DFT results

triclinic Li₂O₂₀P₄U₃ (P1̄) by r2SCAN shifted to the HSE06 gap → refractive index in the long-wavelength limit 1.70, optical dielectric constant 2.88, refractive index at 589 nm 1.72, optical anisotropy Δn in the long-wavelength limit 0.094, Δn(589 nm) 0.091, Abbe's number 41
trigonal BaBi₂Ca₂ (P3̄m1) by r2SCAN+rVV10 shifted to the HSE06 gap → refractive index in the long-wavelength limit 2.91, optical dielectric constant 8.48, refractive index at 589 nm 3.93, optical anisotropy Δn in the long-wavelength limit 0.054, Δn(589 nm) 0.395, direct absorption edge (α = 1 μm⁻¹) 1.74 eV
monoclinic Na₃Se₆SmTm₂ (C2/m) by r2SCAN+rVV10 shifted to the HSE06 gap → refractive index in the long-wavelength limit 2.37, optical dielectric constant 5.60, refractive index at 589 nm 2.52, optical anisotropy Δn in the long-wavelength limit 0.134, Δn(589 nm) 0.182, Abbe's number 11
triclinic AsBiMnO₅ (P1̄) by r2SCAN+U shifted to the HSE06 gap → refractive index in the long-wavelength limit 2.00, optical dielectric constant 4.00, refractive index at 589 nm 2.05, optical anisotropy Δn in the long-wavelength limit 0.058, Δn(589 nm) 0.062, Abbe's number 25
Tl2CdGeBr6 (R3) by r2SCAN+rVV10 shifted to the HSE06 gap → refractive index in the long-wavelength limit 2.27, optical dielectric constant 5.16, refractive index at 589 nm 2.43, optical anisotropy Δn in the long-wavelength limit 0.050, Δn(589 nm) 0.056, direct absorption edge (α = 1 μm⁻¹) 3.00 eV
beta-CrK₂O₄ by r2SCAN shifted to the HSE06 gap → refractive index in the long-wavelength limit 1.83, optical dielectric constant 3.35, refractive index at 589 nm 1.89, optical anisotropy Δn in the long-wavelength limit 0.020, Δn(589 nm) 0.022, Abbe's number 21 [lab value: refractive index = 1.722 (tarapacaite, α, orthorhombic, single crystal, at 589 nm)]
orthorhombic MgMn₂O₄ (Imma) by r2SCAN+U shifted to the HSE06 gap → refractive index in the long-wavelength limit 2.35, optical dielectric constant 5.54, refractive index at 589 nm 2.78, optical anisotropy Δn in the long-wavelength limit 0.088, Δn(589 nm) 0.464, direct absorption edge (α = 1 μm⁻¹) 1.99 eV
monoclinic C₁₀H₁₂N₈S₂Zn (C2/c) by r2SCAN+rVV10 shifted to the HSE06 gap → refractive index in the long-wavelength limit 1.71, optical dielectric constant 2.93, refractive index at 589 nm 1.74, optical anisotropy Δn in the long-wavelength limit 0.277, Δn(589 nm) 0.303, Abbe's number 32